Calculations on hcp Ru(11-20) with 3.8 nm⁻² of O, randomly deposited and then annealed (mean value from 2 model surfaces, 80 Å² per periodic surface cell) with r²SCAN (remark: not checked against measurements) yield a k∥-conserving fraction of electron reflection of 0.60 and an interband reflection fraction for electrons of 0.50.

With r²SCAN, we obtain for D513 Ni2Al3(11-20) with one adsorbed H atom per cell (lateral cell area of 135 Å²) (remark: not checked against measurements) a k∥-conserving fraction of electron reflection of 0.92 and an interband reflection fraction for electrons of 0.16.

Calculations on D513 Cu2Al3(11-20) with 16.2 O atoms per nm², deposited at random and annealed (mean value from 2 model surfaces, 142 Å² per periodic surface cell) with r²SCAN (remark: not checked against measurements; a wider cell would probably scatter more) yield a k∥-conserving fraction of electron reflection of 0.46 and an interband reflection fraction for electrons of 0.30.

With r²SCAN, we obtain for CsCl-type IrAl(110) with one surface Al vacancy per cell (lateral cell area of 101 Å²) (remark: not checked against measurements; a wider cell would probably scatter more) a k∥-conserving fraction of electron reflection of 0.85 and an interband reflection fraction for electrons of 0.11.